Calculated properties

r²SCAN run on Ti₄WCo₃ [#123] finished: volume = 14.1 Å³/atom